r²SCAN run on B2 Co2 Ho1 [I4/mmm] finished: spin polarisation of the current, negative for the minority spin = 0.00 %
r²SCAN run on Au4Cd3Zn [P4/mmm] finished: spin polarisation of the current, negative for the minority spin = 0.00 %, lowest plasma frequency of any direction = 8.25 eV, highest plasma frequency of any direction = 8.54 eV, resistivity times mean free path = 10.1 10⁻¹⁶ Ω m², resistivity times mean free path, along the best axis = 9.8 10⁻¹⁶ Ω m², resistivity times mean free path, along the worst axis = 10.3 10⁻¹⁶ Ω m²
r²SCAN run on SbP [Fm-3m] finished: spin polarisation of the current, negative for the minority spin = 0.00 %, lowest plasma frequency of any direction = 5.69 eV, highest plasma frequency of any direction = 5.69 eV, resistivity times mean free path = 15.2 10⁻¹⁶ Ω m², resistivity times mean free path, along the best axis = 15.2 10⁻¹⁶ Ω m², resistivity times mean free path, along the worst axis = 15.2 10⁻¹⁶ Ω m²
r²SCAN run on Ti3Sb [Pm-3n] finished: spin polarisation of the current, negative for the minority spin = 15 %, lowest plasma frequency of any direction = 2.90 eV, highest plasma frequency of any direction = 2.90 eV, resistivity times mean free path = 19.6 10⁻¹⁶ Ω m², resistivity times mean free path, along the best axis = 19.6 10⁻¹⁶ Ω m², resistivity times mean free path, along the worst axis = 19.6 10⁻¹⁶ Ω m²
r²SCAN run on C1 N4 Sc5 [I4/m] finished: spin polarisation of the current, negative for the minority spin = 0.00 %, lowest plasma frequency of any direction = 2.71 eV, highest plasma frequency of any direction = 4.32 eV, resistivity times mean free path = 20.1 10⁻¹⁶ Ω m², resistivity times mean free path, along the best axis = 11.6 10⁻¹⁶ Ω m², resistivity times mean free path, along the worst axis = 31.9 10⁻¹⁶ Ω m²
r²SCAN run on Pd5 Si1 Zr1 [P4/mmm] finished: spin polarisation of the current, negative for the minority spin = 0.00 %, lowest plasma frequency of any direction = 2.76 eV, highest plasma frequency of any direction = 3.01 eV, resistivity times mean free path = 33.7 10⁻¹⁶ Ω m², resistivity times mean free path, along the best axis = 32.2 10⁻¹⁶ Ω m², resistivity times mean free path, along the worst axis = 37.0 10⁻¹⁶ Ω m²
r²SCAN run on Ga1 Ho6 Ni2 [Immm] finished: spin polarisation of the current, negative for the minority spin = 0.00 %, lowest plasma frequency of any direction = 1.61 eV, highest plasma frequency of any direction = 2.06 eV, resistivity times mean free path = 31.0 10⁻¹⁶ Ω m², resistivity times mean free path, along the best axis = 24.8 10⁻¹⁶ Ω m², resistivity times mean free path, along the worst axis = 39.7 10⁻¹⁶ Ω m²
r2SCAN+rVV10 run on Al1 Ga1 Zn2 [R-3m] finished: spin polarisation of the current, negative for the minority spin = 0.00 %, root-mean-square Fermi velocity = 13.16 10⁵ m/s, lowest plasma frequency of any direction = 9.43 eV, resistivity times mean free path = 7.5 10⁻¹⁶ Ω m², resistivity times mean free path, along the best axis = 7.4 10⁻¹⁶ Ω m², resistivity times mean free path, along the worst axis = 7.6 10⁻¹⁶ Ω m²
r²SCAN run on Ni20 P6 Ti3 [R3m] finished: spin polarisation of the current, negative for the minority spin = 25 %, lowest plasma frequency of any direction = 1.23 eV, highest plasma frequency of any direction = 1.44 eV, resistivity times mean free path = 33.4 10⁻¹⁶ Ω m², resistivity times mean free path, along the best axis = 28.4 10⁻¹⁶ Ω m², resistivity times mean free path, along the worst axis = 36.7 10⁻¹⁶ Ω m²
r²SCAN run on Al4 Ga1 [P-3m1] finished: spin polarisation of the current, negative for the minority spin = 0.00 %, lowest plasma frequency of any direction = 9.62 eV, highest plasma frequency of any direction = 10.08 eV, resistivity times mean free path = 6.9 10⁻¹⁶ Ω m², resistivity times mean free path, along the best axis = 6.6 10⁻¹⁶ Ω m², resistivity times mean free path, along the worst axis = 7.6 10⁻¹⁶ Ω m²
r²SCAN run on Ca1 Nb4 O8 [Cm] finished: spin polarisation of the current, negative for the minority spin = 0.00 %, lowest plasma frequency of any direction = 1.13 eV, highest plasma frequency of any direction = 1.91 eV, resistivity times mean free path = 47.9 10⁻¹⁶ Ω m², resistivity times mean free path, along the best axis = 36.8 10⁻¹⁶ Ω m², resistivity times mean free path, along the worst axis = 85.4 10⁻¹⁶ Ω m²
r²SCAN run on Li1 Nd1 Se1 Te5 [P21/m] finished: spin polarisation of the current, negative for the minority spin = 0.00 %, lowest plasma frequency of any direction = 0.23 eV, highest plasma frequency of any direction = 5.50 eV, resistivity times mean free path = 38.9 10⁻¹⁶ Ω m², resistivity times mean free path, along the best axis = 25.0 10⁻¹⁶ Ω m², root-mean-square Fermi velocity = 12.78 10⁵ m/s
r²SCAN run on Al1 Cu4 Zn3 [R-3m] finished: spin polarisation of the current, negative for the minority spin = 0.00 %, lowest plasma frequency of any direction = 8.58 eV, highest plasma frequency of any direction = 9.02 eV, resistivity times mean free path = 8.4 10⁻¹⁶ Ω m², resistivity times mean free path, along the best axis = 8.1 10⁻¹⁶ Ω m², resistivity times mean free path, along the worst axis = 9.1 10⁻¹⁶ Ω m²
r²SCAN run on Bi2 In1 O6 [P42/mnm] finished: spin polarisation of the current, negative for the minority spin = 0.00 %, lowest plasma frequency of any direction = 2.17 eV, highest plasma frequency of any direction = 2.77 eV, resistivity times mean free path = 34.4 10⁻¹⁶ Ω m², resistivity times mean free path, along the best axis = 29.9 10⁻¹⁶ Ω m², resistivity times mean free path, along the worst axis = 49.3 10⁻¹⁶ Ω m²
r²SCAN run on Cs1 F9 Ga3 [P6/mmm] finished: spin polarisation of the current, negative for the minority spin = 0.00 %, lowest plasma frequency of any direction = 1.76 eV, highest plasma frequency of any direction = 3.19 eV, resistivity times mean free path = 65.9 10⁻¹⁶ Ω m², resistivity times mean free path, along the best axis = 37.3 10⁻¹⁶ Ω m², resistivity times mean free path, along the worst axis = 106.8 10⁻¹⁶ Ω m²
r²SCAN run on 1T-SiTe2 finished: spin polarisation of the current, negative for the minority spin = 0.00 %, lowest plasma frequency of any direction = 2.09 eV, highest plasma frequency of any direction = 4.08 eV, resistivity times mean free path = 22.9 10⁻¹⁶ Ω m², resistivity times mean free path, along the best axis = 17.3 10⁻¹⁶ Ω m², resistivity times mean free path, along the worst axis = 63.8 10⁻¹⁶ Ω m²